r2SCAN predicts that LaNiBi (F$\bar{4}$3m) has a maximum longitudinal piezoelectric coefficient e$_{33}$* of 0.30 C m⁻², a maximum d$_{33}$ over all directions of 5.6 pC/N, a maximum shear piezoelectric coefficient d of 9.7 pC/N, a hydrostatic charge coefficient d$_{h}$ (absolute value) of 0.0 pC/N, a maximum g$_{33}$ over all directions of 26.0 mV m/N and a maximum k_t² of 0.4 %.
r²SCAN+U and HSE06 gives AlO3Ti (P1) a maximum longitudinal piezoelectric coefficient e$_{33}$* of 0.82 C m⁻², a maximum d$_{33}$ over all directions of 2.6 pC/N, a maximum shear piezoelectric coefficient d of 4.9 pC/N, a hydrostatic charge coefficient d$_{h}$ (absolute value) of 1.5 pC/N, a maximum g$_{33}$ over all directions of 19.4 mV m/N and a maximum k_t² of 1.3 %.
r2SCAN predicts that Te$_{2}$O$_{5}$ (P2$_{1}$) has a maximum longitudinal piezoelectric coefficient e$_{33}$* of 1.23 C m⁻², a maximum d$_{33}$ over all directions of 17.8 pC/N, a maximum shear piezoelectric coefficient d of 31.2 pC/N, a hydrostatic charge coefficient d$_{h}$ (absolute value) of 14.1 pC/N, a maximum g$_{33}$ over all directions of 115 mV m/N and a maximum k_t² of 12.1 %.
r2SCAN gives SrSbAsO$_{6}$ (P312) a maximum longitudinal piezoelectric coefficient e$_{33}$* of 0.23 C m⁻², a maximum d$_{33}$ over all directions of 1.9 pC/N, a maximum shear piezoelectric coefficient d of 4.2 pC/N, a hydrostatic charge coefficient d$_{h}$ (absolute value) of 0.0 pC/N, a maximum g$_{33}$ over all directions of 20.4 mV m/N and a maximum k_t² of 0.2 %.
r²SCAN+rVV10 and r²SCAN predicts that GeSiAsP (P3m1) has a maximum longitudinal piezoelectric coefficient e$_{33}$* of 0.15 C m⁻², a maximum d$_{33}$ over all directions of 2.6 pC/N, a maximum shear piezoelectric coefficient d of 5.1 pC/N, a hydrostatic charge coefficient d$_{h}$ (absolute value) of 0.9 pC/N, a maximum g$_{33}$ over all directions of 28.2 mV m/N and a maximum k_t² of 0.1 %.
r²SCAN+U and HSE06 gives Sr$_{2}$MnGe$_{2}$O$_{7}$ melilite a maximum longitudinal piezoelectric coefficient e$_{33}$* of 0.01 C m⁻², a maximum d$_{33}$ over all directions of 0.0 pC/N, a maximum shear piezoelectric coefficient d of 1.9 pC/N, a hydrostatic charge coefficient d$_{h}$ (absolute value) of 0.0 pC/N, a maximum g$_{33}$ over all directions of 0.4 mV m/N and a maximum k_t² of 0.0 %.
r2SCAN gives Ru$_{2}$SbAs$_{3}$ (Pm) a maximum longitudinal piezoelectric coefficient e$_{33}$* of 0.19 C m⁻², a maximum d$_{33}$ over all directions of 0.7 pC/N, a maximum shear piezoelectric coefficient d of 1.6 pC/N, a hydrostatic charge coefficient d$_{h}$ (absolute value) of 0.6 pC/N, a maximum g$_{33}$ over all directions of 2.3 mV m/N and a maximum k_t² of 0.0 %.
r2SCAN predicts that Li$_{8}$SiO$_{6}$ (P6$_{3}$cm) has a maximum longitudinal piezoelectric coefficient e$_{33}$* of 0.13 C m⁻², a maximum d$_{33}$ over all directions of 0.6 pC/N, a maximum shear piezoelectric coefficient d of 0.8 pC/N, a hydrostatic charge coefficient d$_{h}$ (absolute value) of 1.3 pC/N, a maximum g$_{33}$ over all directions of 10.1 mV m/N and a maximum k_t² of 0.2 %.
r2SCAN predicts that Zr$_{3}$SiO$_{8}$ (I$\bar{4}$2m) has a maximum longitudinal piezoelectric coefficient e$_{33}$* of 2.62 C m⁻², a hydrostatic charge coefficient d$_{h}$ (absolute value) of 0.0 pC/N, a maximum g$_{33}$ over all directions of 208 mV m/N, a maximum k_t² of 11.6 %, a largest squared electromechanical coupling factor for thickness-shear vibration of 85.5 % and a largest effective transverse piezoelectric coefficient of a clamped film of 9.99 C m⁻².
r2SCAN predicts that Ca$_{4}$O(PO$_{4}$)$_{2}$ (P2$_{1}$) has a maximum longitudinal piezoelectric coefficient e$_{33}$* of 0.19 C m⁻², a maximum d$_{33}$ over all directions of 2.0 pC/N, a maximum shear piezoelectric coefficient d of 4.9 pC/N, a hydrostatic charge coefficient d$_{h}$ (absolute value) of 0.3 pC/N, a maximum g$_{33}$ over all directions of 21.3 mV m/N and a maximum k_t² of 0.2 %.
r2SCAN gives RbSnIO6 (P6322) a maximum longitudinal piezoelectric coefficient e$_{33}$* of 0.00 C m⁻², a maximum d$_{33}$ over all directions of 0.0 pC/N, a maximum shear piezoelectric coefficient d of 1.1 pC/N, a hydrostatic charge coefficient d$_{h}$ (absolute value) of 0.0 pC/N, a maximum g$_{33}$ over all directions of 0.0 mV m/N and a maximum k_t² of 0.0 %.
r2SCAN predicts that CsTaB$_{2}$O$_{6}$ (Pmn2$_{1}$) has a maximum longitudinal piezoelectric coefficient e$_{33}$* of 0.64 C m⁻², a maximum g$_{33}$ over all directions of 102 mV m/N, a largest effective transverse piezoelectric coefficient of a clamped film of 1.05 C m⁻² and a highest piezoelectric harvester figure of merit of 10.9 GPa.
r2SCAN gives SrZnO$_{2}$ (P3$_{1}$21) a maximum longitudinal piezoelectric coefficient e$_{33}$* of 1.14 C m⁻², a maximum d$_{33}$ over all directions of 19.5 pC/N, a maximum shear piezoelectric coefficient d of 39.0 pC/N, a hydrostatic charge coefficient d$_{h}$ (absolute value) of 0.0 pC/N, a maximum g$_{33}$ over all directions of 109 mV m/N and a maximum k_t² of 6.0 %.
r²SCAN+rVV10 and r²SCAN gives BaCu2SnSe4 (Ama2) a maximum longitudinal piezoelectric coefficient e$_{33}$* of 0.17 C m⁻², a maximum d$_{33}$ over all directions of 3.5 pC/N, a maximum shear piezoelectric coefficient d of 9.9 pC/N, a hydrostatic charge coefficient d$_{h}$ (absolute value) of 3.7 pC/N, a maximum g$_{33}$ over all directions of 32.4 mV m/N and a maximum k_t² of 0.4 %.
r2SCAN gives Al$_{2}$CO (I$\bar{4}$2d) a maximum longitudinal piezoelectric coefficient e$_{33}$* of 0.22 C m⁻², a maximum d$_{33}$ over all directions of 0.8 pC/N, a maximum shear piezoelectric coefficient d of 1.5 pC/N, a hydrostatic charge coefficient d$_{h}$ (absolute value) of 0.0 pC/N, a maximum g$_{33}$ over all directions of 8.3 mV m/N and a maximum k_t² of 0.1 %.
r2SCAN gives Hf$_{3}$Pd$_{4}$Sb$_{4}$ (I$\bar{4}$2m) a maximum longitudinal piezoelectric coefficient e$_{33}$* of 0.16 C m⁻², a maximum d$_{33}$ over all directions of 1.4 pC/N, a maximum shear piezoelectric coefficient d of 2.5 pC/N, a hydrostatic charge coefficient d$_{h}$ (absolute value) of 0.0 pC/N, a maximum g$_{33}$ over all directions of 8.3 mV m/N and a maximum k_t² of 0.1 %.
r2SCAN predicts that Cs$_{3}$B$_{6}$H$_{12}$S$_{4}$Br (P6$_{3}$mc) has a maximum longitudinal piezoelectric coefficient e$_{33}$* of 0.15 C m⁻², a maximum d$_{33}$ over all directions of 8.3 pC/N, a maximum shear piezoelectric coefficient d of 9.9 pC/N, a hydrostatic charge coefficient d$_{h}$ (absolute value) of 1.2 pC/N, a maximum g$_{33}$ over all directions of 172 mV m/N and a maximum k_t² of 1.9 %.
r2SCAN gives Li$_{4}$TaNb$_{3}$O$_{12}$ (R3) a maximum longitudinal piezoelectric coefficient e$_{33}$* of 4.77 C m⁻², a maximum d$_{33}$ over all directions of 36.7 pC/N, a maximum shear piezoelectric coefficient d of 73.2 pC/N, a hydrostatic charge coefficient d$_{h}$ (absolute value) of 6.2 pC/N, a maximum g$_{33}$ over all directions of 66.9 mV m/N and a maximum k_t² of 26.1 %.
r²SCAN+U+rVV10 and HSE06 predicts that V$_{6}$O$_{5}$F$_{19}$ (Cm) has a maximum longitudinal piezoelectric coefficient e$_{33}$* of 3.25 C m⁻², a maximum d$_{33}$ over all directions of 38.1 pC/N, a maximum shear piezoelectric coefficient d of 63.7 pC/N, a hydrostatic charge coefficient d$_{h}$ (absolute value) of 17.7 pC/N, a maximum g$_{33}$ over all directions of 299 mV m/N and a maximum k_t² of 48.6 %.
r²SCAN+rVV10 and r²SCAN gives orthorhombic SiP (Cmc2$_{1}$) a maximum longitudinal piezoelectric coefficient e$_{33}$* of 0.03 C m⁻², a maximum d$_{33}$ over all directions of 1.3 pC/N, a maximum shear piezoelectric coefficient d of 1.4 pC/N, a hydrostatic charge coefficient d$_{h}$ (absolute value) of 1.1 pC/N, a maximum g$_{33}$ over all directions of 21.2 mV m/N and a maximum k_t² of 0.1 %.
r2SCAN predicts that Zr$_{3}$Ni$_{4}$Bi$_{2}$Sb$_{2}$ (I$\bar{4}$2m) has a maximum longitudinal piezoelectric coefficient e$_{33}$* of 0.11 C m⁻², a maximum d$_{33}$ over all directions of 0.9 pC/N, a maximum shear piezoelectric coefficient d of 1.8 pC/N, a hydrostatic charge coefficient d$_{h}$ (absolute value) of 0.0 pC/N, a maximum g$_{33}$ over all directions of 4.5 mV m/N and a maximum k_t² of 0.0 %.
r²SCAN+U and HSE06 gives BaMn(SO4)2 (P321) a maximum longitudinal piezoelectric coefficient e$_{33}$* of 0.14 C m⁻², a maximum d$_{33}$ over all directions of 2.1 pC/N, a maximum shear piezoelectric coefficient d of 4.5 pC/N, a hydrostatic charge coefficient d$_{h}$ (absolute value) of 0.0 pC/N, a maximum g$_{33}$ over all directions of 29.6 mV m/N and a maximum k_t² of 0.5 %.
r2SCAN gives NaBrO3 (P213) a maximum longitudinal piezoelectric coefficient e$_{33}$* of 0.04 C m⁻², a maximum d$_{33}$ over all directions of 1.1 pC/N, a maximum shear piezoelectric coefficient d of 1.8 pC/N, a hydrostatic charge coefficient d$_{h}$ (absolute value) of 0.0 pC/N, a maximum g$_{33}$ over all directions of 20.7 mV m/N and a maximum k_t² of 0.0 %.
r2SCAN predicts that La$_{2}$O$_{2}$(SeO$_{3}$) (Pc) has a maximum longitudinal piezoelectric coefficient e$_{33}$* of 1.31 C m⁻², a maximum d$_{33}$ over all directions of 15.9 pC/N, a maximum g$_{33}$ over all directions of 84.8 mV m/N and a largest effective transverse piezoelectric coefficient of a clamped film of 0.93 C m⁻².